rev-vdW-DF2//r²SCAN+rVV10 run on HBr/hydroxylated α-Al2O3(0001), bridging OH density 15.3 nm⁻², coverage 0.73 per nm², reacted: split into Br (unbound) and H (on O), 1 Br-H bond opened (remark: not checked against measurements; other products may be lower) finished: E_ads for reactive adsorption from the gas phase (negative if exothermic) = -1.09 eV